Simulation summary

We ran HSE06 on r2SCAN geometries on an O atom (bonded to 1 In and 2 Ga; to 1 In, 2 Ga and 1 Zn without the defect; 3.42 Å from the defect) at interstitial H (charge -1; as a hydroxyl; nearest metals Ga at 2.5 Å, Ga at 2.5 Å, Ga at 2.7 Å, Ga at 2.9 Å and Zn at 2.9 Å) in amorphous In-Ga-Zn oxide (In:Ga:Zn = 1:4:1) (remark: such values missed their lab check; a learned potential made the glass; metals trap two of the electrons, and in HSE06 such forms are almost never as stable as charge +1; includes a lasting rearrangement of the glass) and found that its ¹⁷O C_Q is 4.51 MHz.
We ran r2SCAN on a Ga-on-As antisite defect paired with a substitutional O impurity at the As site in cubic GaAs (charge -1, atom: O with 3 Ga at 2.01 to 2.03 Å, part of the defect) and found that its ground-state partial charge on oxygen from Bader analysis is -1.17 e.
When N2O* → NO* + N* on Ru(0001) at an hfac precoverage of 1.3 nm⁻² (1.59 nm² cell, hfac: hexafluoroacetylacetonate) is calculated with r2SCAN+rVV10//rev-vdW-DF2 (remark: the same calculation in rev-vdW-DF2 missed its lab check on clean surfaces' barriers), the reaction barrier measured from the adsorbed reactant is 0.14 eV, the transition-state energy relative to the separately adsorbed products is 2.51 eV and the saddle-point energy with respect to the gaseous reactant is -1.28 eV.
We ran r2SCAN-D4/SMD//B3LYP-D4 with no outer waters on the aqueous conversion of [TaO(C7H4O3)(OH)2(H2O)]⁻ (distorted octahedral, singlet, ligand bound by 1 carboxyl O and 1 phenolic O) to [TaO(C7H4O3)(OH)2]⁻ (square pyramidal, singlet, ligand bound by 1 carboxyl O and 1 phenolic O) (balanced by liquid water; ligand, in any protonation state: salicylate) (remark: not checked against measurements) and found that its standard ΔG at 25 °C is 8.4 kJ/mol.
We ran r2SCAN on HSE06 geometries on a substitutional Zr impurity at the La site paired with a missing O atom in hexagonal La2O3 in P-3m1, No. 164 (charge +2, spin 1/2, on the O site with 4 La at a mean 2.39 Å, about C3v symmetry, nucleus: La with 7 O at 2.35 to 2.93 Å, 3.82 Å from the atom with the most spin, mean of 6 alike) (remark: hardly checked against measurements for such a metal; the orbital term is left out, and may be large; the isotropic part lacks core polarization) and found that its A_iso(¹³⁹La) is 11.0 MHz and its anisotropic ¹³⁹La hyperfine coupling constant b (A∥ = a + 2b) is 0.27 MHz.
We ran r2SCAN+rVV10 on Hf(NEtMe)4 adsorbed on bare Ti(0001) (adsorbed without dissociation, 0.64/nm²) (remark: the slab's magnetism is unchecked; the slab's magnetism is probably much exaggerated; at best metastable, as a reacted form is lower in r2SCAN+rVV10; some Bader basins are ill defined) and found that its net atoms-in-molecules (Bader) charge on the adsorbate is -1.03 e.
We ran r2SCAN on tetragonal (P42/nmc) HfO2 with La on 12.5% of the cation sites, Si on 6.25% of the cation sites and compensating vacancies on 3.12% of the O sites (stress-free, one quasi-random Hf26La4Si2O62 cell) (remark: not checked against measurements; the tetragonal cell is distorted, and is tetragonal only on average) and found that its mean optical dielectric constant is 4.52.
When the reaction P-O + CH3OH → P-OCH3 + H-O of one molecule with one P-O bond in B- and P-doped silica glass with B:P:Si = 3:2:14 (simulated as Si28B6P4O75) (one site chosen for a low-lying TS, bond length 1.56 Å, attacked P neighbors: 4 O, leaving O neighbors: 1 P + 1 Si, P–O–Si angle: 147°) is calculated with r2SCAN on r2SCAN+rVV10 geometries (remark: the same calculation in r2SCAN+rVV10 missed its lab check on reaction energies; the glass is a bond-switching model), the energy change on reaction, starting from the free gas and the gas-free glass (negative when favoured) is -0.30 eV.
We ran ωB97M-V/SMD//B3LYP-D4 on the aqueous cleavage of the Si-O bond of SiH(SiH3)2-OH (a cluster model of silicon) by OH⁻ (3 extra explicit H2O, [etchant] = 1 M, associative pathway) (remark: this method missed its lab check) and found that its in vacuo electronic energy contribution to the free energy of activation at 25 °C is 47.4 kJ/mol, its continuum solvation contribution to the Gibbs energy of activation at 25 °C is -5.6 kJ/mol, its ZPE correction to the activation free energy at 25 °C is -1.3 kJ/mol, its thermal enthalpy term in the activation free energy at 25 °C is -4.3 kJ/mol and its entropy term (-TΔS) of the free energy barrier at 25 °C is 12.2 kJ/mol.
We ran r2SCAN+rVV10 on the added Hf atom (originally bonded to 6 F) carrying 3 Me2amd (the surface has 3 F fewer; Me2amd = N,N'-dimethylacetamidinate) on HfF4(100) with one added HfF4 unit (surface unit cell of 1.52 nm²) (remark: a state may be metastable) and found that its Hf Bader charge is 2.65 e, its net Bader charge of all ligands is -1.58 e, its outward atomic displacement of Hf is 1.06 Å, its shortest bond distance from the Hf atom to the surface is 2.17 Å and its number of bonds anchoring the hafnium atom to the surface that remain is 2.
When a Si dangling bond (backed by three Si, a model of the Pb1 centre) with added Br (charge 0; at the interface; nearest its centre are Br at 1.1 Å, Si at 1.1 Å and Si at 2.6 Å) in a stack of SiO2/Si(001) stack is calculated with PBEsol on HSE06 geometries (remark: atoms' shifts narrowly missed their lab check; one small model of the interface), the defect-induced initial-state ΔEB(Si 2p) for one atom at a distance of 4.2 Å from the defect center is -0.03 eV, the defect-induced initial-state ΔEB(O 1s) for one atom at a distance of 4.2 Å from the defect center is 0.02 eV, the defect-induced initial-state ΔEB(Si 2p) for one atom at a distance of 4.4 Å from the defect center is -0.08 eV and the defect-induced initial-state ΔEB(Si 2p) for one atom at a distance of 4.5 Å from the defect center is 0.04 eV.
We ran rev-vdW-DF2//r2SCAN+rVV10 on the reaction SiH2CH3* + H* → SiH2* + CH4(g) (elimination from an adsorbed fragment; the group's CH3 leaves with the other site's H) at two neighbouring rebonded atoms at a step's foot (Si-SiH2CH3 and Si-H) on Si(001)-(2×1):H surface with SB steps of the rebonded type, bare only at the reaction site (surface cell area 4.73 nm²) (remark: not checked against measurements; other bonds change too; the path's product lies well above the lowest) and found that its energy change of reaction, final state = separated products is 1.30 eV, its ΔE(ads. products), pre-desorption reaction energy is 1.16 eV and its desorption energy of the gaseous product is 0.15 eV.